nickel monosilicide (space group Pmmn) was studied in DFT (LDA), where its density of states within about 0.2 eV of the Fermi level equals 0.288 states/eV per atom and its mean Fermi velocity equals 5.863 10⁵ m/s. Within DFT-PBE, PtAuSn2(11-20) surface (space group P-3m1) (8.6-Å-thick slab) is found to have a density of states within about 0.2 eV of the Fermi level of 0.620 states/eV per atom.